First-principles data

With HISS, we obtain for a vacancy on the Ga site near the interface of SiO2 on both polar surfaces of Al0.25Ga0.75N (0.8 Å into the Al0.25Ga0.75N from interface 1, the metal face, (0001), of Al0.25Ga0.75N against SiO2, at a site bonded to 3 N + 1 O) (remark: one site in one model; includes a wider rearrangement of the stack; not converged with the cell's size; the same calculation in HSE06 missed its lab check) a -2/-3 trap level above the Al0.25Ga0.75N valence band edge of 3.30 eV.